DFT results

HSE06@PBE run on As1 Na3 S4 (space group P-42_1c), (100) plane strained biaxially by +2.4% finished: calculated smallest direct gap = 2.581 eV